First-principles data

According to SCAN, Li<sub>2</sub>CdZnGeO<sub>5</sub> in P2<sub>1</sub> has a computed E<sub>gap</sub> of 1.64 eV.
At the r2SCAN level, Cm3TaO7 in Pnma shows a computed E<sub>gap</sub> of 2.82 eV.